Task: estimate the ωB97M-V//ωB97X-D3(BJ) result for the gas-phase dissociative electron attachment e⁻ + ZrMe → Zr⁻ + CH3 (remark: not checked against measurements; a ground state's spin is unsure; an atom's spin-orbit lowering may be too small).
Answer: reaction threshold energy from thermochemistry at 0 K 2.31 eV